First-principles data

adlayer of CH3CH(CH2)CH3 on the Al-terminated (110) facet of ZrAl3 in the D0₂₃ structure, 1.47 nm² cell by optB88-vdW//rev-vdW-DF2 (remark: not checked against measurements) -> ΔEf per adsorbate at 4.8 nm^-2 vs. CH4(g) and H2(g), mean 2.08 eV, ΔEf per adsorbate at 5.4 nm^-2 vs. CH4(g) and H2(g), mean 2.35 eV
m-HfO2(-111) fluorinated to 18.3 F per nm², ligand transfer F* + SnCl4 → Cl* + SnFCl3, which hands Cl to a top Hf atom (originally bonded to 5 F and 3 O), 1.31 nm² cell by RPBE//r2SCAN+rVV10 (remark: r2SCAN+rVV10 missed its lab check on barriers; a higher saddle may lie on the way; a lower path may exist; the saddle may be that of another motion; the starting site has a lower form; the surface is metastable, as it has a lower form) -> ΔE‡ relative to the adsorbed state 1.11 eV, transition-state energy relative to the separated reactants 1.50 eV, energy barrier of the back reaction from the adsorbed products 0.27 eV
Al4Sb3As in P-43m, O on Sb's site, an ordered alloy, with the pure elements as reservoirs by r2SCAN+rVV10 with HSE06 band edges (remark: not checked against measurements) -> midgap formation energy -1.87 eV, energetically most favorable charge state, Fermi level halfway between VBM and CBM -1 e
amorphous indium gallium zinc oxide with an atomic ratio of In:Ga:Zn = 1:4:1, O atom (neighbours Ga at 1.85 Å (which has 4 O), Zn at 1.89 Å (4 O), In at 2.05 Å (5 O); 3.82 Å from the defect) at an O vacancy (charge +2; the missing O was bonded to 1 In and 2 Ga; nearest metals Ga at 1.7 Å, Ga at 2.1 Å, In at 2.8 Å, Zn at 3.0 Å and Ga at 3.4 Å), 1 eV broadening, energy scale calibrated to ZnO's measured peak by r2SCAN with a full core hole (remark: not checked against measurements; a learned potential made the glass) -> X-ray absorption cross-section σ at O K-edge peak 1 of 5 0.87 Mb, absolute height of the 2nd of 5 peaks in the oxygen K-edge absorption spectrum 0.73 Mb, peak absorption cross section σ_peak at the oxygen K edge (3rd peak out of 5) 0.61 Mb, σ_peak (O K-edge, peak 4 of 5) 0.68 Mb, σ_peak (O K-edge, peak 5 of 5) 0.69 Mb